Computed values

| Compound | Space group | System | Method | Remark | Result |
|---|---|---|---|---|---|
| CoPt3Ni3 intermetallic | - | (010)-oriented film, thickness t ≈ 7 Å (ordered-cell indices) | DFT-PBEsol | - | calculated electronic band gap 0.00 eV |
| Sr2PdGa10 | I4/mmm | - | PET-OMAD-S (machine-learned potential) | - | ΔEf -0.45 eV atom⁻¹ |
| SiGe3S8 | I-42m | - | HSE06+D3(BJ) | doubtful: it includes the strain energy of another functional's geometry | ΔE_mix vs. P42/nmc GeS2 and P42/nmc SiS2 -0.359 meV/atom |
| MnCo4Ni4 intermetallic | - | (100)-oriented film, ≈11-Å-thick layer with the outermost Ni substituted by Fe, indices in the ordered crystal's lattice basis | DFT-r2SCAN | - | magnetic moment per atom 1.88 μ_B/atom |